DFT results

Formula, System, Method, Remark, Result
amorphous TiO2 with 4.1 OH per nm² after the reaction O-H* + MoCp2H2 → O-MoH(C5H5)2* + H2, "reaction MoH(C5H5)2* + H2 → MoH2(C5H5)2* + H* (with that H on an atom that held the fragment, and then MoC10H12 leaves to the gas), 1.46 nm² surface unit cell", r²SCAN+rVV10, not checked against measurements; one patch of a glass that a learned potential made, "energy of the adsorbed products relative to the separated reactants -0.76 eV; reaction energy to the fully separated products, referenced to the separated reactants 0.42 eV; product desorption energy 1.18 eV"
"Si(100)-(2×1), with one H on each dimer atom, carrying the product of Si-H* + Ru(cymene)(chd) → Si-Ru(cymene)(chd·H)*", "reaction Ru(cymene)(chd·H)* + H2 → Ru(chd·H)(H2)* + cymene (with further changes of bonds), 1.18 nm² surface unit cell", optB88-vdW//r²SCAN+rVV10, not checked against measurements; other bonds change too; the precursor's own reaction is doubtful, "reaction energy to the fully separated products, referenced to the separated reactants 0.43 eV"
Mo(110) surface covered by half a monolayer of oxygen on triply coordinated sites in a (2×1) pattern, "reaction HfCp(NMe2)3 → C11H22HfN3* + H* (by C-H scission, on the surface's metal atoms; HfCp(NMe2)3 = (cyclopentadienyl)tris(dimethylamido)hafnium), 1.12 nm² surface unit cell", r²SCAN+rVV10, not checked against measurements; other bonds change too, energy of the adsorbed products relative to the separated reactants -2.85 eV
bare Cu(111), "reaction Ru(PhEt)(Et-chd) → RuC8H12* + C8H10* (Ru(PhEt)(Et-chd) = (1-ethyl-1,4-cyclohexadiene)(ethylbenzene)ruthenium), 1.48 nm² cell", rev-vdW-DF2//r²SCAN+rVV10, not checked against measurements; a structure isn't fully relaxed, "reaction energy from the separated reactants to the adsorbed products, with the surface annealed -1.16 eV"
amorphous SiO2 with 4.1 OH/nm², "reaction CCTBA → Co2(CO)5(C6H10)* + CO (CCTBA = dicobalt hexacarbonyl tert-butylacetylene) at a full inhibitor layer of (dimethylamino)trimethylsilane (bound by SiMe3(NMe2) + H* → SiC3H9* + C2H7N; 2.8 per nm²), less one molecule per cell,, 1.45 nm² surface unit cell", optB88-vdW//r²SCAN+rVV10, not checked against measurements; one patch of a glass that a learned potential made; the slab has a lower form, "energy of the adsorbed products relative to the separated reactants 0.26 eV; reaction energy to the fully separated products, referenced to the separated reactants 0.45 eV"
"amorphous MoO3 surface bearing 4.1 OH groups per square nanometer, a model of the native oxide on Mo metal", "reaction Ru(EtCp)2 → C14H17Ru* + H* (by C-H scission; Ru(EtCp)2 = bis(ethylcyclopentadienyl)ruthenium) at a full inhibitor layer of butanethiol (bound by BuSH + OH* → C4H9S* + H2O; 4.1 per nm²), 1.46 nm² surface unit cell", rev-vdW-DF2//r²SCAN+rVV10, "not checked against measurements; a surface atom is drawn up, over an unknown barrier; one patch of a glass that a learned potential made", energy of the adsorbed products relative to the separated reactants 0.94 eV
β-Si3N4(0001) covered with Cl (6.0 nm⁻²) and NH (6.0 nm⁻²), "reaction Cl* + Hf(NEtMe)4 → NEtMe* + HfCl(NEtMe)3 (Hf(NEtMe)4 = tetrakis(ethylmethylamido)hafnium), 1.50 nm² surface unit cell", HSE06-D3(BJ)//r²SCAN+rVV10, not checked against measurements, "energy of the adsorbed products relative to the separated reactants -1.61 eV; reaction energy to the fully separated products, referenced to the separated reactants -0.85 eV; product desorption energy 0.75 eV"
"a-Si2N2O with NH2, OH and NH surface densities of 1.7, 3.4 and 3.4 nm⁻²", "reaction Mo(PhEt)2 → Mo(PhEt)* + PhEt (Mo(PhEt)2 = bis(ethylbenzene)molybdenum), 1.18 nm² surface unit cell", optB88-vdW//r²SCAN+rVV10, not checked against measurements; a structure isn't fully relaxed; its edge-sharing tetrahedra may be unusually reactive; one patch of a glass that a learned potential made; the slab has a lower form, "reaction energy to the fully separated products, referenced to the separated reactants 1.35 eV"
"bare WC(0001), ending in W", "reaction Ru(tmm)(CO)3 → C7H5O3Ru* + H* (by C-H scission; Ru(tmm)(CO)3 = tricarbonyl(trimethylenemethane)ruthenium), 0.88 nm² cell", RPBE//r²SCAN+rVV10, not checked against measurements, energy of the adsorbed products relative to the separated reactants -3.51 eV
bare (100) face of TiN, "reaction Si2Cl6 → SiCl3* + SiCl3* at a full inhibitor layer of aniline (bound by aniline → C6H6N* + ½ H2; 4.5 per nm²), 1.78 nm² surface unit cell", optB88-vdW//r²SCAN+rVV10, "not checked against measurements; a product has no bond to the surface, and might desorb; other bonds change too; the inhibitors move aside, over an unknown barrier", energy of the adsorbed products relative to the separated reactants 2.13 eV
amorphous Al2O3 with 7.2 F per nm², "reaction RuCp2 → Ru(C5H5)* + C5H5* (RuCp2 = bis(cyclopentadienyl)ruthenium), 1.11 nm² cell", ωB97M-V//r²SCAN+rVV10, not checked against measurements; a structure isn't fully relaxed; one patch of a glass that a learned potential made; the slab has a lower form, energy of the adsorbed products relative to the separated reactants 1.74 eV
OH-covered wurtzite CoO(0001) (5.7 bridging OH/nm²) as a model for the native oxide on Co, "reaction O-H* + HfCp(NMe2)3 → O-Hf(NMe2)3* + CpH (HfCp(NMe2)3 = (cyclopentadienyl)tris(dimethylamido)hafnium), 1.40 nm² surface unit cell", r²SCAN+rVV10, not checked against measurements, "energy of the adsorbed products relative to the separated reactants -1.91 eV; reaction energy to the fully separated products, referenced to the separated reactants -1.45 eV; product desorption energy 0.47 eV"